Calculated properties

Within HSE06 on r2SCAN geometries, an In atom (bonded to 5 O; 3.35 Å from the defect) (the lower in coupling of 2 such) at an O vacancy holding one H (charge +1; as H on metal; the missing O was bonded to 1 In and 3 Zn; nearest metals Zn at 1.9 Å, Zn at 2.3 Å, In at 2.6 Å, Zn at 2.9 Å and Ga at 3.2 Å) in a-InGaZnO4 (cooling rate 270 K/ps) (remark: such values missed their lab check, which had only other elements; a learned potential made the glass; includes a lasting rearrangement of the glass) is found to have a C_Q(¹¹⁵In) of -165 MHz.